Task: estimate the rev-vdW-DF2 result for Rh(C2H4)2Cp adsorbed on Rh(211) precovered with 15.7 H per nm² (1.78 nm² cell).
Answer: nearest-neighbor distance from adsorbate Rh to surface Rh 3.13 Å, d_min(C–Rh), adsorbate C to surface Rh 2.39 Å, d_max(Rh-C) within the adsorbate 2.38 Å and largest C-C bond length inside the adsorbate 1.45 Å